## Pb3Bi(PO4)3 in Cc
HSE06 results
theoretical minimum direct band gap: 5.15 eV
theoretical E_gap with SO coupling: 4.23 eV
density: 6.43 g/cc
energy relative to the most stable decomposition products: -5 meV atom⁻¹

## cubic CdPo in No. 216
HSE06 results
theoretical minimum direct band gap: 0.18 eV
theoretical E_gap with SO coupling: 0.00 eV

## tetragonal BiLiO2 in No. 129
HSE06 results
theoretical minimum direct band gap: 1.42 eV
theoretical E_gap with SO coupling: 1.13 eV

## monoclinic Hf3SiO8 in No. 5, spin polarization neglected
r2SCAN+rVV10 results
theoretical minimum direct band gap: 5.34 eV

## tetragonal AlHg2AgS4 in No. 121
HSE06 results
theoretical minimum direct band gap: 1.61 eV

## ullmannite-type IrSbSe
r2SCAN+rVV10 results
theoretical minimum direct band gap: 1.67 eV

## monoclinic Al2GaInO6 in No. 15
HSE06 results
theoretical minimum direct band gap: 3.54 eV

## rhombohedral Sn2O3 in No. 148
HSE06 results
theoretical minimum direct band gap: 3.50 eV